Computed values

Calculations on B2 PtAl (Pm-3m) with r²SCAN, from the optical spectrum yield a plasma frequency of the Drude term of 8.22 eV.
Calculations on cubic HgPdNb6 (Pm-3) (wavelength: 633, thickness: 10) with r²SCAN, from the optical spectrum yield a plasma frequency of the Drude term of 3.65 eV.
With r²SCAN+rVV10, from the optical spectrum, we obtain for tetragonal NiLiN (P4/mmm) a plasma frequency of the Drude term of 3.11 eV.
Calculations on Nb2SiB2 (P4/mbm) (wavelength: 633, thickness: 10) with PBEsol, from the optical spectrum yield a plasma frequency of the Drude term of 4.32 eV.
With r²SCAN, from the optical spectrum, we obtain for orthorhombic In4PtSr (Cmcm) a plasma frequency of the Drude term of 4.80 eV.
Calculations on tetragonal ordered Ba0.5Sr0.5Al4 (P4/mmm) with r²SCAN, from the optical spectrum yield a plasma frequency of the Drude term of 3.93 eV.
Calculations on hexagonal PtMg2Ge (P6_3/mmc) with r²SCAN, from the optical spectrum yield a plasma frequency of the Drude term of 4.10 eV.
With r²SCAN, from the optical spectrum, we obtain for cubic IrRh6Mg (Fm-3m) a plasma frequency of the Drude term of 7.48 eV.